First-principles data

Si2SSe3 [C2] was studied in PET-OMat-S (machine-learned potential), where its enthalpy of formation equals -0.47 eV/atom.